DFT results

crystal, symmetry, case, method, remark, result
InGaAlSb3, C2221, -, DFT (PBEsol), -, incompressibility 49 GPa
NiSc2InMg, Cmcm, -, DFT (PBEsol), -, N(E) within ~0.4 eV of EF 0.600 states/eV per atom; frequency of the highest optical mode at Γ in the computed cell 261.6 cm⁻¹
magnesium tin nitride (MgSnN2), Cm, on the lattice of MgGeN2, DFT (PBEsol), without LO-TO splitting, maximum zone-center phonon frequency (no LO-TO splitting) 780 cm⁻¹
Ir2SbAsSe2, P21, -0.75% uniaxial strain along [001], r2SCAN meta-GGA, -, total (electronic + ionic) dielectric constant 19.8
TiMnRhSn, F-43m, -, r2SCAN meta-GGA, -, min. optical phonon freq. at Γ (imag. as negative) 213.0 cm⁻¹
SnAgSc, Imm2, on the lattice of ScAgGa, SOGGA, -, N(E) within ~0.4 eV of EF 0.524 states/eV per atom
SrIr5, P6/mmm, -, HSE12, -, calculated band-gap energy 0.00 eV
W3Nb, P4/mmm, -, mBEEF, -, volume 15.8 Å^3/atom
BeSnSb2, I-42d, -, r²SCAN+rVV10, -, volume 28.0 Å^3/atom
wurtzite-derived Zn2PN3, -, +2% uniaxial strain along [100], DFT (PBEsol), without LO-TO splitting, maximum zone-center phonon frequency (no LO-TO splitting) 957 cm⁻¹
AuPdV2S4, P-3m1, -, TM, doubtful: it includes the strain energy of another functional's geometry, ΔEf -0.76 eV per atom
Cs2Ta2TeSSe4, P1, -, r²SCAN-L, doubtful: it includes the strain energy of another functional's geometry, ΔEf -1.09 eV per atom
GaKPH, P3m1, -, DFT (PBEsol), -, conduction-band effective mass 0.15 mₑ
W2RuNi, P4/mmm, -, PBEsol+DMFT, -, largest local d moment surviving at long times in the paramagnet 0.045 μB; instantaneous d-shell moment (maximum over sites) 1.511 μB; quasiparticle mass enhancement 1.106
CuTaHf, P4/nmm, -, DFT (PBEsol), -, density 13.96 g/cm³; average nearest-neighbor distance ⟨dNN⟩ 2.716 Å; length of lattice vector a 3.298 Å; c-axis lattice parameter 9.254 Å; average nearest-neighbor distance at the 14-coordinate Ta site 3.041 Å
SnTiO4, I-4m2, -, r2SCAN meta-GGA, -, frequency of the highest optical mode at Γ in the computed cell 816.0 cm⁻¹; ΔH_mix relative to TiO2 (I41/amd) and SnO2 (I41/amd) 38.64 meV atom⁻¹